Calculated properties

the aqueous conversion of [Fe(C6H6O7)(H2O)3] (octahedral, quintet, ligand bound by 1 alcohol OH and 2 carboxyl O, protonated at carboxyl O and coordinated alcohol O) to [Fe(C6H6O7)(H2O)4] (octahedral, quintet, ligand bound by 1 alcohol OH and 1 carboxyl O, protonated at carboxyl O and coordinated alcohol O) (balanced by liquid water; ligand, in any protonation state: citrate) was studied in ωB97M-V/SMD//B3LYP-D4 with 12 explicit outer waters and a learned potential's vibrations (remark: not checked against measurements; unsure by about 10 kJ/mol), where its standard Gibbs energy change at 25 °C equals 2.0 kJ/mol.

The C-W pair ($\mathrm{C_{O}}$–$\mathrm{W_{Hf}}$) in ordered Hf$_{0.5}$Zr$_{0.5}$O$_2$ in Pc, no. 7 (polar orthorhombic phase, Hf and Zr in alternate (001) planes, charge +1, spin 1/2, on the O site with 2 Hf and 1 Zr at a mean 2.11 Å, about C1 symmetry, nucleus: O with 1 W at 2.07 Å, 1 Hf at 2.08 Å and 1 Zr at 2.22 Å, 2.6 Å from the atom with the most spin) was studied in hybrid DFT (HSE06) (remark: this charge is never the stable one), where its smallest-magnitude principal value of the ¹⁷O hyperfine tensor equals 0.25 MHz, its principal component of A(¹⁷O) with the second-largest magnitude equals 0.77 MHz, its ¹⁷O A-tensor eigenvalue of largest magnitude equals -34.3 MHz and its core correction A$_{1c}$ to the ¹⁷O Fermi-contact hyperfine coupling equals 9.22 MHz.

A C atom (in C12H34N4Zr; bonded to 3 H and N; C-N 1.46 Å; one of 3 alike) of reacted Zr(NEtMe)4 (turned into C12H34N4Zr (with H2 from the slab, on O)) on (101)-oriented α-cristobalite SiO$_2$ with a single-silanol surface concentration of 4.9 × 10¹⁴ cm⁻² (coverage 0.61 per nm²) was studied in PBEsol ΔSCF on r2SCAN+rVV10 geometries (remark: not checked against measurements; other products may be lower), where its ΔE$_B$(C 1s) referenced to the mean of 4 C atoms bonded to 3 H and N in gas-phase TEMAZ equals 0.26 eV.

A surface O atom (bonded to H and Si, and to Ga of the adsorbate; 0.1 Å below the adsorbate-free surface's top heavy atom) beside the adsorbed product of the step O-H* + GaMe3 → O-GaMe2* + CH4 on Si(100)-(2×1) slab with one OH at the same end of every dimer in a row and one H at the opposite end (coverage 0.85 per nm²) was studied in r2SCAN on r2SCAN+rVV10 geometries (remark: the surface is metastable, as it has a lower form; the product may have lower forms), where its initial-state Bader charge of O (no core hole) equals -1.47 e and its Bader charge of O with the core hole (hole charge included) equals -0.90 e.

An O atom (bonded to 3 Ga; 2.76 Å from the defect) at an O vacancy holding one H (charge -1; as H on metal; the missing O was bonded to 3 Ga; nearest metals Ga at 2.0 Å, Ga at 2.2 Å, Ga at 2.2 Å, Ga at 3.4 Å and In at 3.5 Å) in amorphous In-Ga oxide (In:Ga = 1:5) was studied in HSE06 on r2SCAN geometries (remark: such values missed their lab check; a learned potential made the glass; it may ionize in a larger cell; metals trap two of the electrons, and in HSE06 such forms are almost never as stable as charge +1), where its ¹⁷O quadrupole coupling constant (C_Q) equals 4.87 MHz.

Within r2SCAN+rVV10, the reaction NH2* → NH* + H* (ligand's decomposition on a metal; following NH3 → NH2* + H) on bare Ir(111) (1.02 nm² cell) is found to have a zero-point energy correction to the activation energy of -0.19 eV and a change in zero-point energy on reaction of -0.14 eV.

the net reaction Mo(C$_6$H$_6$)$_2$(gas) + 12 HCOOH(gas) → Mo(solid) + 24 CO(gas) + 18 H$_2$(gas) was studied in optB88-vdW//rev-vdW-DF2 (remark: this method missed its lab check, putting depositions too far uphill), where its reaction energy without zero-point or thermal corrections equals 26.16 eV, its Gibbs free energy of reaction at 200 °C and 1 bar partial pressure of each gas equals 1.90 eV, its Gibbs free energy of reaction at 300 °C and 1 bar partial pressure of each gas equals -2.17 eV and its Gibbs free energy of reaction at 400 °C and 1 bar partial pressure of each gas equals -6.26 eV.

the elementary step SiH$_3$Cl* → SiH$_3$* + Cl* on TaSi$_2$(10$\bar{1}$2) (Si termination) with CH$_3$O pre-adsorbed at 7.9 per nm² (1.53 nm² cell) was studied in r2SCAN+rVV10//rev-vdW-DF2 (remark: the same calculation in rev-vdW-DF2 missed its lab check on clean surfaces' barriers; the surface itself rearranges; an adsorbed state may be short-lived; it may split as it lands; the layer has a lower arrangement that the search missed; the search may have missed a lower arrangement of the layer; may include a further rebuilding of the surface; no saddle, and the path may rise further), where its E$_a$ along the proposed path (from the adsorbed reactant) equals 0.51 eV.

Within DFT (PBEsol), monoclinic (P21/c) Hf0.5Zr0.5O2 with Mg on 3.12% of the cation sites and Ta on 6.25% of the cation sites (stress-free, one quasi-random Zr15Hf14Ta2MgO64 cell) (remark: not checked against measurements) is found to have a pseudocubic short-axis length of 5.098 angstrom, an intermediate axis length of the pseudocubic unit cell of 5.180 angstrom and a max(a$_{pc}$, b$_{pc}$, c$_{pc}$) of 5.275 angstrom.

Within BEEF-vdW on rev-vdW-DF2 geometries, an ordered monolayer of the aminosilane C22H49NSi (O-H* + R-SiMe2(NMe2) → O-SiMe2R* + HNMe2, R = octadecyl) on hydroxylated wurtzite ZnO(0001), with 5.6 bridging OH per nm² (remark: not checked against measurements; the polar slab has an unscreened field; a small difference, which magnifies errors) is found to have a ΔE$_{rxn}$ per additional molecule for a coverage change from 2.22 to 2.77 nm⁻² (exothermic if negative) of -1.7 eV.

Within harmonic transition-state theory on r2SCAN+rVV10//rev-vdW-DF2, the reaction Rh(acac)(cod)* → Rh(cyclo[CCH2CH2CHCHCH2CH2CH])(acac)* + H* on Rh(211) precovered with 11.2 B per nm² (1.78 nm² cell, acac: acetylacetonate, cod: 1,5-cyclooctadiene) (remark: the same calculation in rev-vdW-DF2 missed its lab check on clean surfaces' barriers; the slab's lower magnetic state isn't used; may be too fast, as any rise to the separated fragments isn't counted) is found to have a log₁₀ of the surface reaction probability per collision from the gas phase at 300 °C of 0.0.

Within hybrid DFT (HSE06), In on Hf's site next to Ta on Hf's site in monoclinic HfO2 in P21/c (charge +1, spin 1/2, about C1 symmetry, nucleus: Ta with 7 O at 1.93 to 2.25 Å, part of the defect, 3.71 Å from the atom with the most spin) is found to have a Voronoi spin population of the atom of -0.001 electrons, a s-orbital spin population in the atom's PAW sphere of -0.001 electrons and an atomic d spin population ρ$_d$ (PAW sphere) of -0.001 electrons.

the wet-etch reaction in which aqueous HF$_2$⁻ breaks the Si-Si bond of silicon modeled as a Si(OH)$_3$-SiH$_2$F cluster (3 further explicit waters, etchant at 1 mol/L, associative path) was studied in ωB97M-V/C-PCM//B3LYP-D4 (remark: this method missed its lab check; the change with temperature is unreliable), where its log10 of the Eyring rate constant per bond (s⁻¹) at 80 °C and 1 M etchant equals 3.3.

Within DFT (PBEsol), yttrium-doped tetragonal HfO$_2$ (space group P42/nmc) with Y on 12.5% of its cation sites and compensating vacancies on 3.12% of its O sites (clamped to the polar phase's (001) plane at -2% biaxial strain, in its own lowest orientation, one quasi-random Hf28Y4O62 cell) (remark: not checked against measurements; the tetragonal cell is distorted, and is tetragonal only on average) is found to have a tr(ε$_∞$)/3 of 5.03.

Within LAK, C replacing N in the TiN(001) / a-HfO$_2$ / TiN(001) stack with 5.2 O atoms per nm² in excess (in the electrode's outer plane at interface 1, at a site bonded to 1 Hf + 5 Ti, 8.6×10¹³ per cm²) (remark: one site in one model; only its sign was checked against measurements) is found to have an electron barrier shift (positive for an increase in effective work function) of 0.09 eV.

Within DFT (r2SCAN), an In atom (bonded to 5 O; 2.57 Å from the defect) at interstitial H (charge +1; as a hydroxyl; nearest metals In at 2.5 Å, In at 2.6 Å, Zn at 2.7 Å, In at 2.8 Å and Zn at 2.9 Å) in amorphous In-Zn oxide (In:Zn = 2:1) (remark: not checked against measurements; a learned potential made the glass; without the cell's charged background, about 0.2 eV higher per unit of positive charge; with the core hole its sign may differ) is found to have an In 1s XPS binding energy shift (initial-state approximation) referenced to the mean of all In sites in the defect-free film of -0.03 eV and an initial-state chemical shift of the In 1s XPS binding energy from the same atom's defect-free value of 0.04 eV.